Simulation summary

interfacial N at coincident Ru(0001)/TiN(001), areal solute density 1/1.01 nm⁻², commensurate 16:11 surface cells, θ = 4.3°, ε(TiN) = 3.1%, -0.2%
functional: DFT-PBEsol
remark: not checked against measurements; an idealized interface, with no sites tried inside the TiN
solute trapping energy at the most stable trap site relative to an interstitial site in bulk Ru, negative if trapped: -1.00 eV

MoO₂Br₂* + BH₂* → MoO₂Br* + BH₂Br* on Mo(111)
functional: harmonic transition-state theory on optB88-vdW//rev-vdW-DF2
remark: the same calculation in rev-vdW-DF2 missed its lab check on barriers; only an estimate, as no saddle converged; a reactant or product has no intact minimum
log10 of the forward reaction rate per site in s⁻¹ at unit coverages and 200 °C: -3.8
log10 of the forward reaction rate per site in s⁻¹ at unit coverages and 300 °C: -0.9
log10 of the forward reaction rate per site in s⁻¹ at unit coverages and 400 °C: 1.1

amorphous Si₃N₄ with surface densities of 4.3 NH₂ and 4.3 NH per nm², reaction [C5H7O2]* + Ru(PhEt)(Et-chd) → [C5H7O2]Ru(PhEt)* + Et-chd (Ru(PhEt)(Et-chd) = (1-ethyl-1,4-cyclohexadiene)(ethylbenzene)ruthenium) at a full inhibitor layer of acetylacetone (enol) (bound by Hacac + NH2* → C5H7O2* + NH3; 3.4 per nm²), cell footprint 1.16 nm²
functional: r²SCAN+rVV10
remark: not checked against measurements; from a constrained structure, not a true saddle; its edge-sharing tetrahedra may be unusually reactive; one patch of a glass that a learned potential made; the products lie above the transition state; the slab has a lower form
energy of the transition state with respect to the separated reactants: 1.32 eV

isolated Ga⁰–Sb⁰ atom pair, interaction energy as a fraction of the bare internuclear repulsion, lowest state identified
functional: scalar-relativistic r²SCAN
remark: not checked against measurements
screening function Φ(R = 1.3 Å): 0.00244
screening function Φ(R = 1.4 Å): 0.00168
screening function Φ(R = 1.5 Å): 0.00115
screening function Φ(R = 1.6 Å): 0.000758
screening function Φ(R = 1.8 Å): 0.000276
screening function Φ(R = 2 Å): 3.75e-05

gas-phase dissociation nOctSH⁺ → CH2CH2CH2CH2CH2CH2SH⁺ (rearranged) + C2H5, parent molecule: 1-octanethiol
functional: ωB97M-V//ωB97X-D3(BJ)
remark: not checked against measurements
ΔE_diss(0 K): 0.39 eV

an uncharged 180° domain wall in an SnS-type monolayer of GeS, started on a row with an upper metal, two walls per 6 cells
functional: DFT-PBEsol
remark: not checked against measurements; the wall may be at a saddle, and functionals differ widely
domain wall energy (negative if stripe domains are favored): 60.88 meV/Å
polar displacement ratio u_max/u0 (peak between walls over uniform layer): 0.89

wurtzite ZnO [P6₃mc, no. 186], Sn_Zn–Cu_Zn center, charge +1, atom: O with 1 Sn at 1.98 Å and 3 Zn at 2.05 to 2.10 Å, 2.0 Å from the defect
functional: r²SCAN ΔSCF
remark: such values missed their lab check
ΔEB(O 1s) relative to the perfect crystal: 1.18 eV
initial-state term of ΔEB(O 1s) (defective minus perfect crystal): 1.37 eV
final-state term of the O 1s CLS (referenced to the defect-free bulk): -0.19 eV

interstitial hydrogen in amorphous indium zinc oxide (In:Zn = 5:1), model 2 (174 atoms/cell)
functional: DD-PBE0 + transition-state theory with r²SCAN prefactors
remark: a learned potential made the glass; the activation energy is too high, to judge by measurements
log10 diffusion coefficient (cm²/s) of the defect with charge +1 at T = 100 °C: -15.5
log10 diffusion coefficient (cm²/s) of the defect with charge +1 at T = 200 °C: -12.5
log10 diffusion coefficient (cm²/s) of the defect with charge +1 at T = 300 °C: -10.6
log10 diffusion coefficient (cm²/s) of the defect with charge +1 at T = 400 °C: -9.2